Formula  Symmetry  Case  Theory  Remark  Surface energy per unit area [J m⁻²]
Be2CO4 (100) surface  I-42d, no. 122  -  r²SCAN  -  0.99
Cs2SiP2 (010) surface  Ibam, no. 72  -  r²SCAN  -  0.13
SnScLi (331) surface  F-43m, no. 216  -  r²SCAN  perhaps lowered by a distortion  0.73
LiCuTe  F-43m  (110) surface  r2SCAN+rVV10  -  0.69
Be4As2S  P3m1  (01-12) surface  r2SCAN+rVV10  -  0.78
K2AgMg4Ga4NOF24  Pm  (100) surface  r²SCAN  may be polar  0.50
Cs2RbK6P3  P-3m1  (0001) surface  r²SCAN  -  0.19
B6O3N4  Fdd2  (311) surface  r²SCAN  -  1.48
MoScF6 (100) surface  Fm-3m, no. 225  -  r²SCAN  may be polar  0.99
Sr2RuO5  Pnma  (101) surface  r²SCAN  -  0.57
GaZnMn4 (01-12) surface  P3m1, no. 156  -  r²SCAN  -  1.38
1T-cobalt disulphide (0001) surface  -  NM calculation  r2SCAN+rVV10  -  0.42
Cs6O(NO3)(N3)3  R-3c  (01-11) surface  r2SCAN+rVV10  perhaps lowered by a distortion  0.20
WZrO2N2 (111) surface  P2_1, no. 4  -  r²SCAN  -  1.19
Ni2TcB2 (100) surface  C2/m, no. 12  NM calculation  r²SCAN  -  2.58
Fe5B2P (213) surface  I4/mcm, no. 140  -  r²SCAN  -  2.15
tungsten sesquioxide (10-17) surface  R-3c, no. 167  -  r²SCAN  -  2.12
MnLiAs (001) surface  P4/nmm, no. 129  -  r²SCAN  -  0.50
Rh5CoMg2B2 (210) surface  P4/mbm, no. 127  -  r²SCAN  -  2.11
Nb4BN2  Cmcm  (130) surface  r²SCAN  -  1.98
Zn2MgSe3 (13-3) surface  Cc, no. 9  -  r²SCAN  -  0.46
Na2Se2O7  Fdd2  (101) surface  r²SCAN  -  0.30
Ni2Cu2SrF12 (100) surface  Pn-3, no. 201  -  r2SCAN+U  -  0.63
chalcopyrite ZnSnAs2  I-42d  (001) surface  r2SCAN+rVV10  -  0.88
CsMgBe3F9  P-6c2  (10-11) surface  r²SCAN  -  0.59
RuErSr2O6 (001) surface  P2_1/c, no. 14  -  r²SCAN  may be polar  1.23
Nb5TiC4 (001) surface  C2/m, no. 12  -  r²SCAN  -  2.76
ScBeON (210) surface  Pca2_1, no. 29  -  r²SCAN  -  1.32
Cu3Lu5O12 (101) surface  Pc, no. 7  -  r2SCAN+U  -  0.99
Mg2BO4H (001) surface  Pna2_1, no. 33  -  r2SCAN+rVV10  -  1.11
Sn2HgMgSr2 (0001) surface  P3m1, no. 156  -  r2SCAN+rVV10  -  0.79
Al5Mn3 (112) surface  I4/mmm, no. 139  -  r²SCAN  -  1.52